RPBE//rev-vdW-DF2 predicts that the reaction Mo((CH3)3CN)2(N(CH3)2)2* → Mo((CH3)3CN)2(N(CH3)2)* + N(CH3)2* on Si-terminated tetragonal MoSi2(112) precovered with 2.4 N(CH3)2 per nm² (periodic surface cell of 1.65 square nanometres) (remark: the surface itself rearranges; the layer rearranges into a higher form than its reference, and a lower one may exist; the reactant is unbound in this method, so this means little) has an ETS − EIS, with the adsorbed reactant as initial state of 1.21 eV.

RPBE//rev-vdW-DF2 gives CH3CH2I* dissociation to C2H5* + I* on I/Ru(0001) with an initial coverage of 4.9 I atoms/nm² (periodic surface cell of 1.02 square nanometres) (remark: further bonds break past the saddle; the reactant is unbound in this method, so this means little) an ETS − EIS, with the adsorbed reactant as initial state of 0.61 eV.

rev-vdW-DF2 predicts that H2 dissociation (H2* → 2 H*) on Mo(321) with 3.6 preadsorbed N(CH3)2 per nm² (periodic surface cell of 1.11 square nanometres) (remark: this method missed its lab check on clean surfaces' barriers; an adsorbed state may be short-lived; it may split as it lands) has an ETS − EIS, with the adsorbed reactant as initial state of 0.03 eV.

RPBE//rev-vdW-DF2 gives cyclo[CH(O)CHCH2CH2CHCH]_ads → cyclo[CH(O)CHCHCH2CHCH]_ads + H_ads at the rhodium (100) surface an ETS − EIS, with the adsorbed reactant as initial state of 0.25 eV.